- CrFe3 (Fm-3m): DFT (r2SCAN) permittivity at 633 nm (ε1) -0.08, permittivity at 633 nm (ε2) 32
- Yb2CdPb (Fm-3m): DFT (r2SCAN) permittivity at 633 nm (ε1) -4.0, permittivity at 633 nm (ε2) 17